r2SCAN+rVV10 predicts that Ba2 Ga1 S5 Sc1 (space group Cmc21, #36) (300 K) has a lattice thermal conductivity (a) of 4.8 W/(m K), a lattice thermal conductivity (b) of 1.4 W/(m K) and a lattice thermal conductivity (c) of 2.1 W/(m K).